Compound  Space group  Case  Theory  Remark  Result
monoclinic BaLaAgS$_{3}$  C2/m  neutral antisite La on the Ag sublattice (La$_{Ag}$), supercell size: 36 atoms  DFT (r2SCAN)  -  average outward movement of the atoms coordinating the defect site 0.090 Å; maximum host-atom displacement 0.807 Å
trigonal ordered Ge$_{0.25}$Si$_{0.75}$  P3m1  Al substitutional on Si (Al$_{Si}$) (site 3 of 6), 1-in-24 replacement  hybrid DFT (HSE06)  doubtful: the k-mesh, or the interpolation on it, may be too coarse  calculated maximum bandgap in the neighbourhood of the Fermi energy 0.746 eV
orthorhombic Sr$_{5}$Ag$_{3}$  Fmmm  Ba substitutional on Sr (Ba$_{Sr}$) (4-fold site), 1-in-20 replacement  r2SCAN+SOC  doubtful: it includes the strain energy of another functional's geometry  ΔE$_{sub}$ 0.10 eV
cubic TiIrCuAl  F$\bar{4}$3m  neutral antisite Cu on the Al sublattice (Cu$_{Al}$), supercell size: 32 atoms  hybrid DFT (HSE06)  -  density of electronic states g(E) within roughly 0.4 eV on either side of the Fermi level 0.537 states/eV per atom
CsO  Cmce  P substituting for O, 1 in 16  DFT (LDA)  -  total magnetization of the cell 1 Bohr magnetons; maximum local spin moment 0.690 Bohr magnetons
trigonal Al$_{5}$BN$_{3}$As$_{3}$  P3m1  neutral Al vacancy (V$_{Al}$) (site 5 of 5), 48-atom supercell, elemental reference states  DFT (LDA)  doubtful: it includes the strain energy of another functional's geometry  formation energy E$_{f}$ 0.22 eV
alpha2-Ti$_{3}$Al  -  As substitutional on Ti (As$_{Ti}$), 1-in-18 replacement  r2SCAN+SOC  -  ΔE$_{sub}$ -0.71 eV
orthorhombic TlNiO$_{3}$  Pnma  (001) facet, 7.8 Å thick film  DFT (r2SCAN)  -  nearest-neighbor distance averaged over all atoms 1.955 Å; geometric slab thickness excluding atomic radii 7.026 Å; minimum nearest-neighbour distance 1.848 Å